DFT results

- CaTi4Rh5 in P4/mmm: r²SCAN reflectance dip wavelength 600 nm, reflectivity at the dip 42 %
- hexagonal SrNi3Zn2 in P6/mmm, no. 191: r²SCAN reflectance dip wavelength 460 nm, reflectivity at the dip 42 %
- monoclinic YScHf2As4 in P2/m, no. 10: r²SCAN reflectance dip wavelength 740 nm, reflectivity at the dip 31 %
- rhombohedral NaCd6F12 in R-3, no. 148: r²SCAN reflectance dip wavelength 550 nm, reflectivity at the dip 0.0 %
- rhombohedral CuInSn2 in R3m, no. 160: r²SCAN reflectance dip wavelength 520 nm, reflectivity at the dip 72 %
- tetragonal Hf3Fe2Ru in P4/mmm, no. 123: r²SCAN reflectance dip wavelength 540 nm, reflectivity at the dip 47 %
- orthorhombic Ti5Rh6Pd in Immm, no. 71: r²SCAN reflectance dip wavelength 580 nm, reflectivity at the dip 52 %
- hexagonal Hf2SbAs in P6_3/mmc, no. 194: r²SCAN reflectance dip wavelength 560 nm, reflectivity at the dip 44 %
- La3AuGa2 in P4/mmm: r²SCAN reflectance dip wavelength 610 nm, reflectivity at the dip 59 %
- cubic ScZrFeCu in F-43m, no. 216: r²SCAN reflectance dip wavelength 440 nm, reflectivity at the dip 40 %
- hexagonal YRu6P4 in P-6m2, no. 187: r²SCAN reflectance dip wavelength 510 nm, reflectivity at the dip 48 %
- tetragonal Eu2NiH6 in I4/mmm, no. 139: r²SCAN reflectance dip wavelength 620 nm, reflectivity at the dip 12 %
- hexagonal BaCuGe in P-6m2, no. 187: r²SCAN reflectance dip wavelength 430 nm, reflectivity at the dip 16 %
- SrCaAg in I4mm: r²SCAN reflectance dip wavelength 460 nm, reflectivity at the dip 47 %
- Y2RhIn3 in Pmm2: r²SCAN reflectance dip wavelength 420 nm, reflectivity at the dip 46 %
- cubic SrY12Ni6 in Im-3, no. 204: r²SCAN reflectance dip wavelength 690 nm, reflectivity at the dip 54 %
- tetragonal MgZrRuRh in P4mm, no. 99: r²SCAN reflectance dip wavelength 480 nm, reflectivity at the dip 45 %
- monoclinic Ba8PdPt2In in P2/m, no. 10: r²SCAN reflectance dip wavelength 430 nm, reflectivity at the dip 20 %
- orthorhombic Ca5YZn6 in Cmmm, no. 65: r²SCAN reflectance dip wavelength 580 nm, reflectivity at the dip 46 %
- NdPdSb in P63/mmc: r²SCAN reflectance dip wavelength 480 nm, reflectivity at the dip 37 %
- tetragonal La2Au3GaAl4 in P-4m2, no. 115: r²SCAN reflectance dip wavelength 600 nm, reflectivity at the dip 49 %
- orthorhombic TiCuP in Pnma, no. 62: r²SCAN reflectance dip wavelength 480 nm, reflectivity at the dip 43 %
- hexagonal Ti6CP2 in P-62m, no. 189: r²SCAN reflectance dip wavelength 460 nm, reflectivity at the dip 41 %
- cubic CrMnIrGa in F-43m, no. 216: r²SCAN reflectance dip wavelength 480 nm, reflectivity at the dip 40 %